Simulation summary

Within PBE, Na₅BrCl₄ in I4/m, #87 is found to have a mass per unit volume of 2.33 g cm⁻³, an E_compound − E_competing phases of 5 meV atom⁻¹ and a crystal binding energy relative to isolated atoms of 3.04 eV/atom.

Within HSE06, HgAl₂PoTe₃ in Cm, #8 is found to have a calculated VBM–CBM gap of 1.91 eV.